* SrMnBi2 (No. 119): r2SCAN+rVV10 net spin moment 0.00 μB/atom
* Fe5Co3 (No. 139): PBEsol+SOC net spin moment 2.29 μB/atom
* Co4Si (No. 87), magnetic ordering: ferromagnetic: MVS net spin moment 1.27 μB/atom
* ZrMn2Cu3 (No. 123), lattice fixed to that of ZrMn2Zn3: DFT-r2SCAN net spin moment 0.14 μB/atom
* Y2PdMn3Sn4 (No. 115): DFT-r2SCAN net spin moment 1.23 μB/atom
* VBr3 (C2/m), spins alternating (001) planes: DFT (LDA) net spin moment 0.00 μB/atom
* PdFe5B2 (Immm), spins ferromagnetic: DFT-HSE06 net spin moment 1.63 μB/atom
* FeMoSe4Cl (No. 129): rev-vdW-DF2+U net spin moment 0.09 μB/atom
* Ir2Ni (No. 12): DFT-r2SCAN net spin moment 0.43 μB/atom
* UCo2Ge2 (I4/mmm), +2.4% biaxial strain in the (001) plane, other dimensions held: DFT-r2SCAN net spin moment 0.85 μB/atom
* Zr5PtFe4 (No. 123), magnetic ordering: ferromagnetic: DFT-r2SCAN net spin moment 0.23 μB/atom
* Fe5Ga (No. 123): r2SCAN+rVV10 net spin moment 2.14 μB/atom
* Pu4LuCo3 (No. 140): AM05 (remark: doubtful) net spin moment 2.45 μB/atom
* FeTi2Ga2 (No. 127): WC net spin moment 0.17 μB/atom
* MnZnS2 (No. 156), (0001)-layered antiferromagnetic order: DFT-PBEsol net spin moment 0.00 μB/atom
* VPt7Ge2 (No. 139): DFT-r2SCAN net spin moment 0.17 μB/atom